Calculated properties

formula; symmetry; functional; remark; magnetic moment [Bohr magnetons per atom]
Hg2Ag; No. 194; r2SCAN+rVV10; -; 0.0
RhAuS2; No. 166; r2SCAN+rVV10; -; 0.0
Mg3Cu2GeO6; No. 12; r2SCAN meta-GGA; -; 0.0
Ag9Te4; I4122; r2SCAN+rVV10; -; 0.0
Ni5TaTe2; No. 139; r2SCAN+rVV10; -; 0.0
ScB2C; No. 55; r2SCAN meta-GGA; -; 0.0
K2Ag8MnAl5F28; P4/m; r2SCAN+rVV10; the magnetic order is undecided; 0.1
Ba4Ge3O10; No. 5; r2SCAN meta-GGA; -; 0.0